Calculated properties

zinc-blende GaP [F-43m], Ag on Ga's site, in its lowest form at each charge by HSE06 hybrid DFT (remark: not checked against measurements) => defect relaxation volume in charge state -1 at EF = E_VBM 4.4 Å3, relaxation volume for q = -1, EF at the CBM 7.7 Å3, slope of defect formation energy vs. (001) biaxial tensile strain, charge state -1, Fermi level at VBM -28 meV/%, strain derivative of the defect formation energy for uniaxial stress along [110] (tensile strain positive), charge state -1, EF at the VBM, minimum over defect orientations -38 meV/%, maximum strain derivative of the defect formation energy over orientations, uniaxial tension along [110], charge state -1, Fermi level at the VBM 11 meV/%
reconstructed clean β-Si3N4(0001), one impact of a neutral 50 eV Ar atom, incidence along the surface normal, lateral distance 0.67 Å to the N atom 0.5 Å below the top and 1.64 Å to the Si atom 0.9 Å below the top, slab temperature 0 K by RPBE on r2SCAN geometries (remark: not checked against measurements; one trajectory, not a mean) => E(relaxed slab) + E(departed species at rest) − E(initial slab) − E(free projectile) 4.27 eV
La2O3 (0001) (hexagonal, hydroxylated, 10.0 OH/nm²), reaction OH* + NH3 → NH2* + H2O (surface group's replacement), slab model with a 1.20 nm² lateral cell by r2SCAN+rVV10 (remark: not checked against measurements; the product isn't quite the equation's) => reaction energy after desorption of the gaseous product, relative to the separated reactants 1.68 eV, energy of reaction from isolated reactants to adsorbed products, before any product desorbs 0.76 eV, energy cost of desorbing the gaseous product from the surface 0.92 eV
gallium zinc oxide (amorphous, 5 Ga per 1 Zn), Ga atom (with a share of the trapped electrons; neighbours O at 1.85, 1.87 and 1.89 Å; nearest metal Ga at 2.39 Å; 3.36 Å from the defect) at interstitial H (charge -1; as a hydroxyl; nearest metals Ga at 2.3 Å, Ga at 2.5 Å, Ga at 2.6 Å, Zn at 2.7 Å and Ga at 2.9 Å) by r2SCAN meta-GGA (remark: not checked against measurements; a learned potential made the glass; metals trap two of the electrons; without the cell's charged background, about 0.2 eV higher per unit of positive charge; with the core hole its sign may differ) => initial-state Ga 1s core-level binding energy shift relative to the Ga average in the defect-free film -0.07 eV, initial-state gallium 1s core-electron binding energy minus that of the same atom without the defect -0.26 eV
fluorinated m-ZrO2(-111), F areal density 18.0 × 10¹⁴ cm⁻², reaction Zr(OH)2* + 2 F* → Zr vacancy + ZrF2(OH)2(g) at a top Zr atom (originally bonded to 6 F; already out on the surface, 6.4 Å from its lattice site), reconstructed surface, 1.33 nm² cell by ωB97M-V//r2SCAN+rVV10 (remark: not checked against measurements; a state may be metastable; includes a rearrangement of the surface; the surface has many rebuilt forms, and lower ones may exist; the surface is metastable, as it has a lower form) => desorption energy (E_des) of the etch product 3.29 eV
pristine Ta(110) surface, reaction Et* → CH2=CH2* + H* (ligand's decomposition on a metal; following C2H6 → Et* + H), slab model with a 1.23 nm² lateral cell by transition-state theory on RPBE//r2SCAN+rVV10 => log10 of the rate constant in s⁻¹ at 100 °C 10.3, log10 of the rate constant in s⁻¹ at 200 °C 10.9, log10 of the rate constant in s⁻¹ at 300 °C 11.3, log10 of the rate constant in s⁻¹ at 400 °C 11.6
H-Ge(110) surface with each top Ge atom singly terminated, etch step (*Ge)(*GeH)2GeH + Br(g) → (*Ge)(*GeH)2Ge• + HBr(g) (Br• taking H), simulation box with 1.36 nm² in-plane area by RPBE//r2SCAN+rVV10 (remark: r2SCAN+rVV10 missed its lab check on barriers; a barrierless path may exist; a higher saddle may lie on the way; a lower path may exist; other bonds change too; semilocal DFT tends to lower or remove radicals' barriers; the etchant has already bound at the start; the saddle may be that of another motion) => reaction barrier relative to the initial structure of the pathway 0.59 eV, effective barrier (largest energy rise from an earlier to a later state along the pathway, including desorption) 0.59 eV
monoclinic ZrO2 [P21/c], Hf on Zr's site next to interstitial O, charge +1, spin 1/2, about C1 symmetry, nucleus: Zr with 7 O at 2.07 to 2.27 Å, 3.23 Å from the atom with the most spin by HSE06 hybrid DFT (remark: this charge is never the stable one; the isotropic part is numerically unsure by about 3 MHz; the isotropic part lacks core polarization) => ⁹¹Zr isotropic hyperfine coupling constant 3.12 MHz
gas-phase abstraction Cu(P(CH3)3)Cp + H → Cu(P(CH2)(CH3)2)Cp + H2 by r2SCAN-D4//ωB97X-D3(BJ) (remark: the same calculation in ωB97M-V missed its lab check on activation energies) => enthalpy of activation at 298 K (doublet pathway, from separated reactants) 0.8 kJ/mol
monoclinic-phase HfO2 (-111), bare prior to replacing O with 2 F (10.7 per square nanometre), recoil ejection of HfF5 from the surface, kick along the outward normal to the group HfF5 as a whole with ligands that it shared with its neighbours, which has 2 Hf-F and 3 F-Hf bonds to the surface and whose Hf lies 1.89 Å below the highest atom, 1.31 nm² cell at 0 K, one trajectory after a recoil of 8.789 eV, the departing fragment being the kicked atoms with any ligands that hung on them, less any that have broken away by r2SCAN molecular dynamics (remark: may be off, as the trajectory didn't conserve energy well) => departing fragment's kinetic energy normal to the surface at 318 fs 0.59 eV, departing fragment's kinetic energy normal to the surface at 383.99 fs 0.79 eV, departing fragment's kinetic energy normal to the surface at 416.76 fs 0.94 eV
amorphous oxide with a metal composition of In:Ga:Zn = 1:4:1, O atom (bonded to 2 Ga and 1 Zn at 1.85 to 1.96 Å), defect-free quenched configuration #6 by r2SCAN meta-GGA (remark: such values missed their lab check; a learned potential made the glass) => ¹⁷O quadrupolar coupling constant C_Q 4.59 MHz, electric field gradient asymmetry parameter 0.87
unsupported (110) nanosheet of 4 cation layers taken from the Pbcn polymorph of GeO2 (isostructural with α-PbO2), 2 adsorbed HF per face per 33 Å² surface unit cell, indices based on a 4.3 × 5.3 × 4.8 Å unit cell by one-shot HSE06 on r2SCAN+rVV10 orbitals and geometries (remark: this method missed its lab check; sensitive to the arrangement of H; the k-mesh can miss a band edge) => depth of the bulk valence band maximum below the average of the two surface vacuum levels 9.44 eV
transition state for diffusion of H into the Al-terminated θ-CuAl2(001) surface, 1.4 H atoms per nm², between the lowest-energy site up to 2.15 Å below the surface and the lowest-energy site 2.15–5 Å below it by rev-vdW-DF2 => H vibrational frequency (lower of two transverse modes, frozen lattice) 453 cm^-1, frequency ν of the stiffer of the two H vibrations perpendicular to the diffusion path, host held fixed 1770 cm^-1
BN [F-43m], Si on B's site next to a vacancy of N, in its lowest form at each charge by HSE06 hybrid DFT (remark: not checked against measurements) => (0/+) thermodynamic transition level above the valence band edge 2.85 eV, d(ET − EV)/dp, +1/0 level -4 meV/GPa, shift per unit pressure of the (+1/0) trap depth measured from the conduction band edge, EC − ET 7 meV/GPa
wurtzite AlN [P63mc], Li on Al's site next to Sc on Al's site, charge -1, spin 1/2, about Cs symmetry, nucleus: Al with 4 N at 1.85 to 1.91 Å, 1.85 Å from the atom with the most spin, mean of 2 alike by PBEsol on HSE06 geometries => ²⁷Al nuclear quadrupole coupling constant (NQCC) 5.18 MHz, Voronoi spin population of the atom 0.000 electrons
amorphous Ga2O3 (a-Ga2O3), O atom (neighbours Ga at 1.84 Å (which has 4 O), Ga at 1.86 Å (4 O), Ga at 1.98 Å (3 O); 2.16 Å from the defect) at an O vacancy (charge 0; the missing O was bonded to 3 Ga; nearest metals Ga at 1.4 Å, Ga at 1.6 Å, Ga at 2.3 Å, Ga at 3.1 Å and Ga at 3.6 Å) by r2SCAN meta-GGA (remark: not checked against measurements; a learned potential made the glass; with the core hole its sign may differ) => initial-state O 1s core-level binding energy shift relative to the O average in the defect-free film 0.86 eV, initial-state oxygen 1s core-electron binding energy minus that of the same atom without the defect 0.73 eV